First-principles data

Pt4Pd4V (I4/mmm, No. 139) by r²SCAN -> calculated VBM–CBM gap 0.00 eV
AgPd3Ca2Ge4 (P-4m2, No. 115) by r²SCAN -> occupation n_4p per Ge atom 3.1, Ge 4p-band center vs. E_F (occupied states) -3.08 eV
NiSbTe3 (C2/m), 121Sb Mössbauer spectrum by r²SCAN+rVV10 -> Sb isomer shift δ (vs. InSb) -4.15 mm/s, Mössbauer quadrupole coupling of antimony 5.06 mm/s, principal component of the electric field gradient at the antimony site -11.5 ×10²¹ V/m², EFG asymmetry parameter η at the Sb site 0.57
TlK3F4 (Amm2, No. 38) by r²SCAN -> electron DOS effective mass 2.0 m₀, effective density of states in the conduction band at 300 K 7e+19 per cm³, gap to the next-higher conduction band 1.10 eV, hole mass 0.65 m₀, hole DOS mass m_dh 0.63 m₀, effective density of states in the valence band at 300 K 1.2e+19 per cm³